Calculated properties

Formula & System & Theory & Remark & Result \\
\hline
otherwise passivated Si(001)-(2×1):H surface & reaction CH3* + H* → CH4(g) (recombinative desorption) at facing atoms of two dimer rows (Si-CH3 and Si-H), A$_{cell}$ = 2.36 nm² & rev-vdW-DF2//r²SCAN+rVV10 & r2SCAN+rVV10 missed its lab check on barriers & activation energy E$_{a}$ 2.66 eV; reverse barrier from the adsorbed products 0.67 eV \\
Hf at the coincidence interface of Mo(110) with β-Si3N4(0001) & one solute atom per 1.05 nm², matched at 15:2 surface cells, rotated by 19.5°, Si3N4 strained by 3.6% and 1.5% & PBEsol & the same calculation in r2SCAN missed its lab check; an idealized interface, with no sites tried inside the Si3N4; the fracture surfaces are metastable & ΔW$_{sep}$ per solute atom (Rice-Wang), solute on the Mo fracture surface, negative for embrittlement 0.37 eV \\
protonolysis reaction Mo(OH)F$_{5}$(g) + H$_{2}$O(g) → Mo(OH)$_{2}$F$_{4}$(g) + HF(g) & - & ωB97M-V//ωB97X-D3(BJ) & this method missed its lab check on transition metals' reaction enthalpies & enthalpy change of the reaction at 298 K 10.1 kJ mol⁻¹; Gibbs free energy of reaction at 100 °C and 1 bar 17.1 kJ mol⁻¹; Gibbs free energy of reaction at 200 °C and 1 bar 18.6 kJ mol⁻¹; Gibbs free energy of reaction at 300 °C and 1 bar 20.0 kJ mol⁻¹; Gibbs free energy of reaction at 400 °C and 1 bar 21.3 kJ mol⁻¹ \\
amorphous indium gallium zinc oxide with an atomic ratio of In:Ga:Zn = 1:1:2 & O atom (neighbours Ga at 1.83 Å (which has 4 O), Zn at 1.89 Å (3 O), In at 2.11 Å (5 O); 3.67 Å from the defect) at an O vacancy (charge +2; the missing O was bonded to 1 In and 2 Zn; nearest metals Zn at 2.0 Å, Zn at 2.4 Å, In at 2.7 Å, Ga at 3.1 Å and Ga at 3.5 Å), 1 eV broadening, energies calibrated against the measured ZnO peak & LAK with a full core hole on r²SCAN geometries & such values missed their lab check; a learned potential made the glass & O K-edge absorption onset at a cross section of 0.25 Mb 531.73 eV; center of mass of the O K-edge XAS spectrum between 528 and 548 eV 538.69 eV; O K-edge XAS peak position (1st of 5 peaks) 532.8 eV; photon energy of O K-edge absorption peak 2 of 5 534.5 eV; O K-edge XANES peak position (peak 3 of 5) 537.1 eV; photon energy of the 4th of 5 absorption maxima at the oxygen K edge 540.0 eV \\